rVV10 gives a two-dimensional (2D) nanosheet of monoclinic PtV2Te6 (C2/m) (1-layer-thick film) a WF of 4.95 eV.
HSE12s predicts that a two-dimensional (2D) nanosheet of monoclinic TaPtS2Se2 (Cm) (1-layer-thick film) (remark: doubtful) has a WF of 4.76 eV.
r2SCAN+rVV10 predicts that the (101) surface of Sr3Co2O4Cl2 (I4/mmm) (11.4 Å film) has a WF of 3.92 eV.
PBEsol gives a tetragonal Sc4FeRh3(100) slab (I4/mmm) (11.2 Å thin film) a WF of 4.05 eV.
PBEsol predicts that a rhombohedral AgCuZn2(11-20) slab (R-3m) (8.2 Å thin film) has a WF of 4.12 eV.
HSE06 predicts that a rhombohedral Mo3N2(10-11) slab (R-3c) (4.2 Å thin film) has a WF of 3.78 eV.
r2SCAN+SOC predicts that a tetragonal LaPtGa3(100) slab (I4mm) (8.7 Å thin film) has a WF of 4.00 eV.
HISS gives a tetragonal Ti4CO(110) slab (I41md) (9.9 Å thin film) a WF of 3.24 eV.
PBEsol predicts that a tetragonal SmRuGe(100) slab (P4/nmm) (6.4 Å thin film) has a WF of 3.40 eV.
PBEsol gives an orthorhombic Sr2PbGe2(100) slab (Cmmm) (4.0 Å thin film) a WF of 3.39 eV.
r²SCAN gives a neutral Se vacancy (VSe) in a sheet of ordered LaSe0.5S0.5Te2 (32-atom supercell) (remark: doubtful) a WF of 4.61 eV.
PBEsol predicts that the (100) surface of Ti3Bi (I4/mcm) (10.7 Å film) has a WF of 4.10 eV.
vdW-DF-cx gives a film with its surfaces parallel to the (100) planes of MgRh2Zn2 (slab thickness of about 14 Å, indexed in the ordered cell, Zn atoms nearest the surface replaced with Cd) a WF of 3.86 eV.
HSEsol predicts that a monoclinic AuZn5(100) slab (P21/m) (7.7 Å thin film) has a WF of 4.35 eV.
LDA gives a cubic BaSrPdAg(110) slab (F-43m) (16.2 Å thin film) a WF of 2.47 eV.
PBEsol predicts that a monoclinic MnFeSi2(100) slab (P21) (13.3 Å thin film) has a WF of 4.26 eV.
r²SCAN gives a rhombohedral Ta4Mo3(11-20) slab (R3m) (11.3 Å thin film) a WF of 4.70 eV.
PBEsol predicts that a film with its surfaces parallel to the (001) planes of SrNi4P2 (≈9-Å-thick layer, indices in the ordered crystal's lattice basis) has a WF of 3.66 eV.
r²SCAN gives a tetragonal LaY2Sc2(101) slab (P4/mbm) (11.5 Å thin film) a WF of 2.99 eV.
r2SCAN+SOC gives a tetragonal La2Ir2Pt2P3(100) slab (I-4m2) (6.1 Å thin film) a WF of 3.98 eV.
AM05 predicts that a tetragonal NiAu4Zn3(110) slab (P4/mmm) (11.1 Å thin film) has a WF of 4.81 eV.
PBEsol predicts that a cubic IrRh3(111) slab (Pm-3m) (8.8 Å thin film) has a WF of 5.39 eV.
vdW-DF2 gives a monoclinic MgHf5N6(010) slab (C2/m) (4.7 Å thin film) a WF of 3.57 eV.
r²SCAN gives a cubic BaPdGe(110) slab (P213) (14.3 Å thin film) a WF of 2.30 eV.